DFT results

vdW-DF2 predicts that CaMg2Ni2 (I4/mmm) has an average DOS within approximately ±0.2 eV of the Fermi level of 0.487 states/eV per atom.

DFT (PBEsol) predicts that Ga4In2As5Sb (P3m1) has a formation enthalpy of -0.2 eV per atom.